First-principles data

tetragonal SrTiO3(001) with TiO2 termination, initially bare, after uptake of 5.0 HBr/nm², simulation cell with a 1.21 nm² cross-section parallel to the surface; r²SCAN+rVV10 (remark: a rebuilt layer, which a real surface needn't reach); mean Bader charge of added Br bonded to 1 Ti: -0.58 e; mean length of the Br-Ti bonds formed by added Br with Ti coordination number 1: 2.474 angstrom
initially clean monoclinic WO3(001) with 1.8 HF per nm² adsorbed, simulation cell with a 1.08 nm² cross-section parallel to the surface; r²SCAN+rVV10; mean Bader charge of added H bonded to 1 O: 0.64 e; mean length of the H-O bonds formed by added H with O coordination number 1: 0.977 angstrom
(001)-oriented anatase-phase TiO2 with HBr adsorbed on its previously bare surface at an areal density of 0.8 nm⁻², simulation cell with a 1.28 nm² cross-section parallel to the surface; r²SCAN+rVV10 (remark: a rebuilt layer, which a real surface needn't reach; the starting surface has a lower form); mean Bader charge of added Br bonded to 2 Ti: -0.59 e; mean length of the Br-Ti bonds formed by added Br with Ti coordination number 2: 2.631 angstrom
hydroxylated bixbyite Y2O3(111) slab with 3.1 OH_br per nm² plus 1.0 adsorbed HCl per nm², simulation cell with a 1.94 nm² cross-section parallel to the surface; r²SCAN+rVV10 (remark: a rebuilt layer, which a real surface needn't reach); mean Bader charge of added H bonded to 1 O: 0.56 e; mean length of the H-O bonds formed by added H with O coordination number 1: 0.962 angstrom
GaN(10-10), with one NH2 on each top Ga and one H on each top N, after replacing 4.1 NH2 per nm² by F, 0.99 nm² cell; r²SCAN+rVV10; mean Bader charge of added F bonded to 1 Ga: -0.77 e; mean length of the F-Ga bonds formed by added F with Ga coordination number 1: 1.783 angstrom
H-terminated Ge(111) (one H per top Ge atom) with 7.2 H per nm² replaced by Br, simulation cell with a 1.25 nm² cross-section parallel to the surface; r²SCAN+rVV10; mean Bader charge of added Br bonded to 1 Ge: -0.41 e; mean length of the Br-Ge bonds formed by added Br with Ge coordination number 1: 2.307 angstrom
β-Si3N4(10-10) (4.5 NH2/nm², 4.5 NH/nm²) after uptake of 0.8 HCl/nm², simulation cell with a 1.32 nm² cross-section parallel to the surface; r²SCAN+rVV10; mean Bader charge of added H bonded to 1 N: 0.48 e; mean length of the H-N bonds formed by added H with N coordination number 1: 1.033 angstrom
initially bare 4H-SiC(11-20) after adsorption of 14.9 HF per nm², simulation cell with a 1.07 nm² cross-section parallel to the surface; r²SCAN+rVV10 (remark: a rebuilt layer, which a real surface needn't reach); mean Bader charge of added H bonded to 1 C: 0.07 e; mean length of the H-C bonds formed by added H with C coordination number 1: 1.092 angstrom
diamond(111), with one H on each top C atom, after adsorbing 2.3 H per nm², simulation cell with a 0.88 nm² cross-section parallel to the surface; r²SCAN+rVV10 (remark: a rebuilt layer, which a real surface needn't reach); mean Bader charge of added H bonded to 1 C: -0.01 e; mean length of the H-C bonds formed by added H with C coordination number 1: 1.069 angstrom
Si0.5Ge0.5(100)-(2×1) precovered with 1 ML H (one per dimer atom), after adsorptive uptake of 6.5 O/nm², simulation cell with a 1.23 nm² cross-section parallel to the surface; r²SCAN+rVV10 (remark: a rebuilt layer, which a real surface needn't reach; one random arrangement of the alloy); average net charge from Bader analysis per added O atom coordinated by 2 Si and located over 0.6 Å lower than at least one of them: -1.69 e; d_avg(O–Si) for introduced O bound to 2 Si (the highest of them more than 0.6 Å above that O): 1.631 angstrom
silicon (100) surface, initially bare with p(2×2) buckled dimers, with 13.5 × 10¹⁴ I atoms/cm² adsorbed, simulation cell with a 1.18 nm² cross-section parallel to the surface; r²SCAN+rVV10 (remark: a rebuilt layer, which a real surface needn't reach); mean Bader charge of added I bonded to 1 Si: -0.49 e; mean length of the I-Si bonds formed by added I with Si coordination number 1: 2.476 angstrom